Computed values

- A-type lanthanum sesquioxide, hafnium on the lanthanum site complexed with nitrogen on the oxygen site, charge +1, spin 1/2, on the O site with 6 La at a mean 2.73 Å, about C1 symmetry, nucleus: O with 4 La at 2.36 to 2.48 Å, 4.88 Å from the atom with the most spin: r2SCAN on HSE06 geometries (remark: this charge is never the stable one) quadrupole coupling eQVzz/h of ¹⁷O -0.64 MHz, net spin on the atom (in its Voronoi cell) 0.015 electrons